Simulation summary

CdHgTe2 [P3m1] / r2SCAN / cell length a: 4.638 Å / unit-cell parameter c: 15.20 Å
La₂PdAgSb₄ [P4̄m2] / r2SCAN / cell length a: 4.443 Å / unit-cell parameter c: 10.63 Å
NaHS [R3m], P substituting for S, 1 in 12 / r2SCAN / cell length a: 4.435 Å / unit-cell parameter c: 9.033 Å / ⟨dNN⟩ at the dopant site: 1.428 Å / relative change in volume per atom: 0.872 %
MgP₂ [P4₃2₁2], tellurium at the phosphorus position (site 1 of 2), 1-in-32 replacement / r2SCAN / cell length a: 5.340 Å / unit-cell parameter c: 19.67 Å / ⟨dNN⟩ (dopant site, 2-fold coordination): 2.592 Å / relative change in volume per atom: 1.295 %
HfAuCu₄ [F4̄3m], scandium at the hafnium position, 1-in-4 replacement / r2SCAN / cell length a: 6.893 Å / ⟨dNN⟩ (dopant site, 16-fold coordination): 2.897 Å / relative change in volume per atom: 0.170 %
Zn₃Mo₂O₉ [P2₁/m], indium at the molybdenum position (site 2 of 2), 1-in-4 replacement / r2SCAN / cell length a: 7.767 Å / lattice parameter b: 7.102 Å / unit-cell parameter c: 8.423 Å / ⟨dNN⟩ (dopant site, 4-fold coordination): 2.056 Å / relative change in volume per atom: 0.854 %
MgCd₃Po₄ [I4̄2m], silver at the magnesium position, 1-in-4 replacement / r2SCAN / cell length a: 6.744 Å / unit-cell parameter c: 13.33 Å / ⟨dNN⟩ (dopant site, 4-fold coordination): 2.851 Å / relative change in volume per atom: -0.419 %
Rb₂MnSe₂ [Ibam], copper at the manganese position, 1-in-6 replacement / r2SCAN (remark: not the ground state) / cell length a: 7.300 Å / lattice parameter b: 13.81 Å / unit-cell parameter c: 6.549 Å / ⟨dNN⟩ (dopant site, 4-fold coordination): 2.504 Å / relative change in volume per atom: -1.623 %
Sc₈Si₃Te₄Se [R3̄m] / r2SCAN / cell length a: 7.986 Å / unit-cell parameter c: 20.03 Å
K₃F₂Br [Immm] / HSE06 / cell length a: 4.343 Å / lattice parameter b: 5.283 Å / unit-cell parameter c: 13.56 Å / ρ: 2.511 g/cc / average distance from each atom to its closest neighbor: 2.726 Å / shortest interatomic distance d_min: 2.575 Å
In₃GaAl₃P₇ [Imm2], cadmium at the indium position (site 1 of 3), 1-in-6 replacement / r2SCAN / cell length a: 3.965 Å / lattice parameter b: 3.965 Å / unit-cell parameter c: 40.19 Å / ⟨dNN⟩ (dopant site, 4-fold coordination): 2.544 Å / relative change in volume per atom: -0.177 %
CaRhN [P4₂/mmc] / r2SCAN / cell length a: 3.730 Å / unit-cell parameter c: 6.979 Å
Sr₃Au₄Al₂ [C2/m], platinum at the gold position (3-fold site), 1-in-12 replacement / r2SCAN / cell length a: 11.77 Å / lattice parameter b: 4.526 Å / unit-cell parameter c: 9.057 Å / ⟨dNN⟩ (dopant site, 3-fold coordination): 2.493 Å / relative change in volume per atom: -0.714 %
kagome-staircase Ni₃V₂O₈, bismuth at the nickel position (site 1 of 2), 1-in-6 replacement / r2SCAN / cell length a: 6.117 Å / lattice parameter b: 11.41 Å / unit-cell parameter c: 8.411 Å / ⟨dNN⟩ (dopant site, 6-fold coordination): 2.278 Å / relative change in volume per atom: 7.152 %
La₃SnO₃ [P1̄], sulfur at the oxygen position (site 3 of 3), 1-in-12 replacement / r2SCAN / cell length a: 4.021 Å / lattice parameter b: 7.493 Å / unit-cell parameter c: 11.42 Å / ⟨dNN⟩ (dopant site, 4-fold coordination): 2.825 Å / relative change in volume per atom: 2.684 %
LaScTiIr2 [I-4m2], Lu substituting for Sc, 1 in 5 / r2SCAN / cell length a: 4.306 Å / unit-cell parameter c: 11.41 Å / ⟨dNN⟩ (dopant site, 4-fold coordination): 2.681 Å / relative change in volume per atom: 0.859 %
Pb₃TiO₅ [P2₁], aluminum at the lead position (site 2 of 3), 1-in-12 replacement / r2SCAN / cell length a: 5.490 Å / lattice parameter b: 10.74 Å / unit-cell parameter c: 5.562 Å / ⟨dNN⟩ (dopant site, 4-fold coordination): 2.067 Å / relative change in volume per atom: 0.624 %
Ca3AuIn3Ge2 [P-62m] / r2SCAN / cell length a: 7.378 Å / unit-cell parameter c: 4.498 Å / ρ: 6.319 g/cc / average distance from each atom to its closest neighbor: 2.918 Å / mean nearest-neighbour (NN) distance of germanium for a coordination number of 9: 3.046 Å
CaGa₂As₂O₇ [R32], sulfur at the oxygen position (2-fold site), 14.3% S substitution / HSE06 / cell length a: 5.203 Å / unit-cell parameter c: 25.98 Å / ⟨dNN⟩ (dopant site, 2-fold coordination): 2.227 Å / relative change in volume per atom: 10.07 %
tialite (Al₂TiO₅), nickel at the aluminum position, 12.5% Ni substitution / r2SCAN (remark: doubtful: the run may have ended in a false, metastable or unconverged electronic or spin state) / cell length a: 3.600 Å / lattice parameter b: 9.398 Å / unit-cell parameter c: 9.699 Å / ⟨dNN⟩ (dopant site, 6-fold coordination): 1.993 Å / relative change in volume per atom: 1.051 %
ScTaC₂ [Pmmn], boron at the carbon position (next to 2 Sc and 4 Ta), 25% B substitution / r2SCAN / cell length a: 3.224 Å / lattice parameter b: 4.571 Å / unit-cell parameter c: 6.550 Å / ⟨dNN⟩ (dopant site, 6-fold coordination): 2.323 Å / relative change in volume per atom: 2.774 %
HgGeSb₂ [I4̄2d] / r2SCAN / cell length a: 6.380 Å / unit-cell parameter c: 12.39 Å
Mg3CTe [Pm-3m] / r2SCAN / cell length a: 4.467 Å / ρ: 3.959 g/cc / average distance from each atom to its closest neighbor: 2.419 Å / mean nearest-neighbour (NN) distance of carbon for a coordination number of 6: 2.234 Å
Si₃CGe₂ [P3m1], tin at the germanium position (site 1 of 2), 1-in-8 replacement / r2SCAN / cell length a: 3.681 Å / unit-cell parameter c: 9.151 Å / ⟨dNN⟩ (dopant site, 4-fold coordination): 2.475 Å / relative change in volume per atom: 2.506 %
MnTa₂S₄Se₂ [P3m1], zirconium at the tantalum position (site 1 of 2), 1-in-8 replacement / r²SCAN+rVV10 (remark: not the ground state) / cell length a: 3.375 Å / unit-cell parameter c: 18.96 Å / ⟨dNN⟩ (dopant site, 6-fold coordination): 2.549 Å / relative change in volume per atom: 1.355 %
Ga₇Te₁₀ [R32], silver at the tellurium position (site 2 of 5), 1-in-20 replacement / r2SCAN / cell length a: 14.57 Å / unit-cell parameter c: 18.04 Å / ⟨dNN⟩ (dopant site, 2-fold coordination): 2.513 Å / relative change in volume per atom: 0.406 %
In4Ga3P6As [Imm2], Sn substituting for P (site 6 of 6), 1 in 12 / r2SCAN / cell length a: 4.109 Å / lattice parameter b: 4.037 Å / unit-cell parameter c: 40.98 Å / ⟨dNN⟩ (dopant site, 4-fold coordination): 2.664 Å / relative change in volume per atom: 2.491 %
chalcopyrite CdSnP2 [I-42d], Ag substituting for Cd, 1 in 8 / r2SCAN / cell length a: 5.896 Å / unit-cell parameter c: 11.65 Å / ⟨dNN⟩ (dopant site, 4-fold coordination): 2.494 Å / relative change in volume per atom: -0.791 %
D024 TiPt₃, lead at the platinum position (site 1 of 2), 1-in-24 replacement / r2SCAN / cell length a: 5.568 Å / unit-cell parameter c: 9.154 Å / ⟨dNN⟩ (dopant site, 12-fold coordination): 2.852 Å / relative change in volume per atom: 1.940 %
Hf₂MnIr₂PtAl₂ [P4̄m2] / r2SCAN / cell length a: 4.380 Å / unit-cell parameter c: 6.381 Å / ρ: 14.18 g/cc / average distance from each atom to its closest neighbor: 2.686 Å / mean nearest-neighbour (NN) distance of platinum for a coordination number of 8: 2.752 Å
corundum-type V₂O₃ [R3̄c], molybdenum at the vanadium position, 1-in-16 replacement / r2SCAN (remark: doubtful) / cell length a: 4.963 Å / unit-cell parameter c: 14.13 Å / ⟨dNN⟩ (dopant site, 6-fold coordination): 2.080 Å / relative change in volume per atom: 0.420 %
In₄P₂AsSb [P4̄m2], bismuth at the antimony position, 1-in-4 replacement / r2SCAN / cell length a: 4.335 Å / unit-cell parameter c: 12.25 Å / ⟨dNN⟩ (dopant site, 4-fold coordination): 2.832 Å / relative change in volume per atom: 0.566 %